zircon (ZrSiO4)
functional: DFT-HSE06
net magnetization: 0.0 μB per atom

Ta3Te2 (P4/nmm)
functional: r²SCAN+rVV10
net magnetization: 0.0 μB per atom

GaO (P-6m2)
functional: rev-vdW-DF2
net magnetization: 0.0 μB per atom

NaFe4As2 (P42/mnm)
functional: DFT-r2SCAN
net magnetization: 0.0 μB per atom